Simulation summary

* glassy InGaZnO$_{4}$, O atom (bonded to 1 Ga and 3 Zn; 3.24 Å from the defect) at interstitial H (charge -1; as a hydroxyl; nearest metals Ga at 2.2 Å, Ga at 2.5 Å, Ga at 2.7 Å, Zn at 2.8 Å and In at 3.0 Å): HSE06 on r2SCAN geometries (remark: such values missed their lab check; a learned potential made the glass; metals trap two of the electrons, and in HSE06 such forms are almost never as stable as charge +1; includes a lasting rearrangement of the glass) ¹⁷O quadrupole coupling constant (C_Q) 3.72 MHz
* gas-phase abstraction pathway from PtCl₂(CO)₂ + SiCl₃ to PtCl(CO)₂ + SiCl₄: PBE0-D3(BJ)//ωB97X-D3(BJ) (remark: the same calculation in ωB97M-V missed its lab check on activation energies; strong spin-orbit coupling is left out) ΔH‡(298 K) relative to separated reactants on the doublet surface -39.2 kJ mol⁻¹
* MgO(100) (clean surface), C atom (bonded to 2 H, O and C) of intact adsorbed EtOH, adsorbed at an areal density of 0.71/nm²: PBEsol ΔSCF on r2SCAN+rVV10 geometries (remark: not checked against measurements) core-level C 1s binding-energy shift (relative to C bonded to 2 H, O and C in gaseous EtOH) -1.06 eV
* Ru(0001) surface with a 1/4 ML p(2×2) oxygen adlayer in hcp hollow sites, surface Ru atom (bonded to O and 9 Ru, and to 2 O of the adsorbate; 1.0 Å below the adsorbate-free surface's top heavy atom) beside reacted RuO4 (split into O2Ru (on Ru) and 2 × O (on Ru)), adsorbed at an areal density of 0.99/nm²: PBEsol ΔSCF on r2SCAN+rVV10 geometries (remark: its lab check passed, but had no case like this; other products may be lower) BE(Ru 3d5/2) relative to the Fermi edge with single-line experimental calibration 280.55 eV, ΔBE(Ru 3d5/2) vs. the substrate peak 0.56 eV
* beta-Ga$_{2}$O$_{3}$ [C2/m, no. 12], nearest-neighbor N$_{O}$–F$_{O}$ pair, most stable geometry for each charge state: r²SCAN (remark: the pair may not be bound; not checked against measurements) trap level E$_{t}$ − E$_{v}$ (+/2+) 0.13 eV, shift per unit pressure of the (+2/+1) defect level measured from the valence band edge, E$_{T}$ − E$_{V}$ -12 meV/GPa, pressure derivative of the (+2/+1) level depth below the conduction-band minimum 57 meV/GPa
* O vacancy near the interface of amorphous HfO$_{2}$ on monolayer WS$_{2}$, interface 1, depth 1.1 Å into a-HfO$_{2}$, 2 hafnium neighbors: HSE06+D3(BJ) (remark: one site in one model; this method missed its lab check) isotropic HFCC (177Hf) of the atom with the largest spin population, charge state +1 267.1 MHz
* homogeneous gas reaction Al(CH$_{3}$)$_{3}$ + H → Al(CH$_{2}$)(CH$_{3}$)$_{2}$ + H$_{2}$ (abstraction by H): ωB97X-D3(BJ) 298 K reaction entropy at 1 bar 24.6 J/(mol K), ΔZPE_rxn -6.0 kJ mol⁻¹
* (0001)-oriented wurtzite-type Al$_{0.75}$Sc$_{0.25}$N between Hf(0001) electrodes at zero bias, 8 cation layers thick, ordered alloy with zigzag minority-cation chains, hcp Hf strained to match the film, single domain: PBEsol on r2SCAN+rVV10 geometries (remark: the same calculation in HSE06 missed its lab check; an interface reacted) electron injection barrier at the electrode from which the polarization points away 0.79 eV, electron barrier height for polarization directed toward the interface 1.51 eV, hole barrier Φ$_{h}$ at the interface with negative bound polarization charge 2.83 eV, hole barrier height for polarization directed toward the interface 2.12 eV